Simulation summary

| compound | symmetry | system | theory | remark | result |
|---|---|---|---|---|---|
| NbIr3 | Pm-3m | - | BEEF-vdW | - | density of states within about 0.4 eV of the Fermi level 0.449 states/eV per atom |
| TiIrGe | P-62c | - | r²SCAN | - | lattice constant a 6.858 Å; lattice constant c 6.826 Å |
| ScTiIr | P-62m | - | GGA-PBEsol | - | volume 17.6 Å³/atom |
| Hf4SbAs2P | P-6m2 | - | vdW-DF3-opt1 | doubtful: it includes the strain energy of another functional's geometry | formation energy -0.97 eV/atom |
| Sc2ZnAl2 (100) surface | P4/mbm | 13.1 Å film | GGA-PBEsol | - | work function 3.55 eV |
| Ga2AlP3 | P-4m2 | neutral Al antisite on the Ga site (AlGa) (site 2 of 3), 48-atom cell, from the pure elements | SevenNet-l3i5+D3(BJ) (machine-learned potential) | - | formation energy -0.39 eV |
| In2TiF6 | C2/m | Cl-for-F substitution (ClF) (site 1 of 2), 1 in 18 | vdW-DF3-opt1 | doubtful: it includes the strain energy of another functional's geometry | substitution energy 2.29 eV |
| Rh6CuAl5 (010) surface | Cmmm | 6.3 Å film | PET-MAD-S 1.6 (machine-learned potential) | - | surface energy 2.32 J/m2 |
| Cu2SnS3 | Imm2 | (010) surface, 17.1 Å film | HSE | doubtful: it includes the strain energy of another functional's geometry | surface energy 0.25 J/m2 |
| HfWSi | - | film with its surfaces parallel to the (100) planes, about 10 Å thick, with Ta for the outermost Hf | r²SCAN | - | density of states within about 0.2 eV of the Fermi level 0.635 states/eV per atom |
| Pd2Au5Ag2 | - | (001) film, about 8 Å thick (on the ordered crystal's own axes), with Cu for the outermost Au | r²SCAN | doubtful | density of states within about 0.2 eV of the Fermi level 0.251 states/eV per atom |
| BaCoS2O8 | C2/m | neutral interstitial He (He_i), 36-atom cell | r²SCAN | - | net spin moment of the cell 9 μB; largest spin moment on one atom 2.667 μB |
| Ti2NbMo3 (010) surface | Amm2 | 8.7 Å film | r²SCAN+SOC | - | work function 4.37 eV |
| CdAl4SbAs3Se | Pm | - | HSE | doubtful: it includes the strain energy of another functional's geometry | formation energy -0.57 eV/atom |
| AgSeO3 | P-1 | - | LDA | - | calculated band gap 0.15 eV |
| Ta7NbN4 | P3m1 | neutral Ta interstitial, 48-atom cell | GGA-PBEsol | - | density of states within about 0.4 eV of the Fermi level 0.431 states/eV per atom |
| AgCrTe2 (10-10) surface | R-3m | 5.7 Å film | r²SCAN+rVV10 | - | density of states within about 0.2 eV of the Fermi level 0.387 states/eV per atom; spin polarisation near the Fermi level 41.83 %; largest spin moment on one atom 3.943 μB |
| davemaoite (CaSiO3) | Pm-3m | Rh-for-Si substitution (RhSi), 1 in 8 | r²SCAN | - | lattice constant a 3.614 Å; mean distance from the doped site to its 6 nearest neighbours 1.922 Å; change in volume per atom 3.685 % |
| Hf2ZrC2N | P-3m1 | neutral N antisite on the C site (NC), 24-atom cell, from the pure elements | MACE-MPA-0 (machine-learned potential) | - | formation energy -1.76 eV |
| TaWMo2Se8 | Imm2 | Nb-for-Mo substitution (NbMo), 1 in 4 | rVV10 | - | substitution energy -0.58 eV |
| NbRh2Al3 (110) surface | P4/mmm | 8.3 Å film | HSE | doubtful: it includes the strain energy of another functional's geometry | surface energy 2.08 J/m2 |
| Sc3Zr5N8 | R-3m | neutral Zr vacancy (site 2 of 3), 32-atom cell, from the pure elements | r²SCAN | - | formation energy 3.72 eV |
| GaAl6As6Sb | Cm | neutral As antisite on the Al site (AsAl) (site 2 of 6), 42-atom cell, from the pure elements | r²SCAN+D3(BJ) | doubtful: it includes the strain energy of another functional's geometry | formation energy 2.41 eV |
| In5AlAs6 | P31m | (10-10) surface, 6.4 Å film | r²SCAN | - | electron affinity 4.12 eV |
| YS2 | C2/m | - | HSE | - | calculated widest gap near the Fermi level 2.865 eV; calculated gap between filled and empty levels 2.865 eV |
| Ga2Al3As5 | Cm | - | HSE | - | lattice constant a 13.33 Å; lattice constant b 4.020 Å; lattice constant c 9.843 Å; density 4.306 g/cm³; mean distance to the nearest neighbour 2.460 Å; β of the conventional cell 119.5 ° |
| Hf4Nb2C3N3 | P2/m | neutral Hf vacancy (site 2 of 2), 24-atom cell | HISS | - | density of states within about 0.4 eV of the Fermi level 0.165 states/eV per atom |
| BaVF6 | R-3m | (11-20) surface, 3.7 Å film | GGA-PBEsol | - | surface energy 0.23 J/m2 |
| Pd5Ag2 (110) surface | C2/c | 9.0 Å film | HSE | - | density of states within about 0.2 eV of the Fermi level 0.584 states/eV per atom |
| MgTi3C | Pm-3m | neutral C vacancy defect (VC), 40-atom cell, from the pure elements | PET-OMat-S (machine-learned potential) | - | formation energy 2.59 eV |
| IrCo | P-6m2 | (11-20) surface, 4.0 Å film | r²SCAN | - | calculated band gap 0.00 eV |
| Rb2NaHgF6 | Fm-3m | Ag-for-Hg substitution (AgHg), 1 in 4 | r²SCAN+SOC | doubtful: the average over energy may be far from the value at the Fermi level itself, and can even change the other way | density of states within about 0.4 eV of the Fermi level 0.502 states/eV per atom |